## freestanding Hf0.5Zr0.5O2 membrane with (111) faces and 5 cation layers, derived from the polar oIII polymorph (Pca2_1), polar axis c, Hf and Zr in alternate planes, with 4 × (O added as a peroxide) on each face per 45 Å² cell
r2SCAN+rVV10 results
remark: not checked against measurements; includes the effect of the field from its faces' net charge
surface excess energy per unit area relative to the parent crystal and gaseous O2 at 0 K, averaged over both sides: 2.282 J/m^2
total energy referenced to the bulk monoclinic (P21/c) crystal and isolated O2 molecules at T = 0 K: 685.2 meV per cation
energy of the peroxide-bearing film minus that of the bare film and the O2 consumed, per added O: 0.439 eV

## freestanding (111)-oriented film of R3-phase HfO2 (5 cation layers thick), indexed on a 5.1 × 5.1 × 5.1 Å cell, with 1 HF taken up on each face per 44 Å² cell, faces named by its polarization as cut
r2SCAN on r2SCAN+rVV10 geometries results
remark: not checked against measurements; the film left that phase as it relaxed, and what it became depends on the search
surface excess energy per unit area relative to the parent crystal and gaseous HF at 0 K, averaged over both sides: 0.220 J/m^2
total energy referenced to the bulk monoclinic (P21/c) crystal and isolated HF molecules at T = 0 K: 264.0 meV per cation

## freestanding ZrO2 membrane with (011) faces and 8 cation layers, derived from the polar oIII polymorph (Pca2_1), polar axis c, with 3 × (O replaced by 2 F) on each face per 38 Å² cell
r2SCAN on r2SCAN+rVV10 geometries results
remark: not checked against measurements; includes the effect of the field from its faces' net charge
excess energy normalised to surface area, averaged over both sides, taking the crystal and free HF and H2O at 0 K as zero: -0.970 J/m^2
ΔE vs. bulk m-phase (P21/c) and free HF and H2O at 0 K: -236.5 meV per cation